{"formula": "orthorhombic VMg2O3", "sg": "Immm, no. 71", "xc": "r2SCAN", "calculated E_gap [eV]": 2.11}
{"formula": "TiRu2PtAl2", "sg": "Cmmm", "xc": "HSE06", "calculated E_gap [eV]": 0.00}